Computed values

crystal	symmetry	functional	lowest optical phonon frequency at Γ (imaginary shown as negative) [cm^-1]
ScYN2	P4mm	r2SCAN meta-GGA	55.51